crystal, symmetry, system, method, high-frequency dielectric constant with the band gap corrected to the HSE06 value, static relative permittivity εr with the bandgap opened to match HSE06
AlTe, #194, -, "PBEsol, with the gap widened to HSE06's", 7.2, 8.7
spinel Al5CuS8, -, -, "PBEsol, with the gap widened to HSE06's", 6.1, 10.3
CuAu-ordered AlCuS2, -, carriers: holes, "PBEsol, with the gap widened to HSE06's", 5.6, 7.7
As2Cd, #98, carriers: holes, "PBEsol, with the gap widened to HSE06's", 12.3, 18.6